DFT results

Formula  Space group  Theory  Result
SnPa2S6  C2/c, #15  r2SCAN + SOC  valence spin splitting 0.00 meV; valence spin splitting coefficient α 0.00 eV Å; conduction spin splitting 0.00 meV; conduction spin splitting coefficient α 0.00 eV Å
Np3K5O12  P-62m, #189  r2SCAN+U  volume 17.2 Å³ per atom